When Ba3Mo2As4 (Pnma) is calculated with DFT-r2SCAN, the volumetric mass density is 5.78 g/cc, the E_hull (compound itself excluded from the hull) is 148 meV/atom, the atomisation energy per atom is 4.03 eV atom⁻¹ and the Fermi-level density of states is 0.27 per eV per atom.

When Ce2Co12P7 (P-6) is calculated with DFT-r2SCAN, the compression modulus is 203 GPa.

We ran r2SCAN+U on Ba2BiCoO5 (Ama2) and found that its volumetric mass density is 6.98 g/cc and its E_hull (compound itself excluded from the hull) is 24 meV/atom.

When TeSe2 (P3m1) is calculated with r2SCAN+D4, the volumetric mass density is 5.69 g/cc.